Simulation summary

PBEsol with spin-orbit coupling in second variation gives Ir₄Fe (I4/m, No. 87) a magnetocrystalline anisotropy constant K (PBEsol) of 5.35 MJ/m³, a MCA energy per magnetic site at the PBEsol level of 2.315 meV and a PBEsol orbital moment on the atom with the largest magnetic moment of 0.10 μ_B.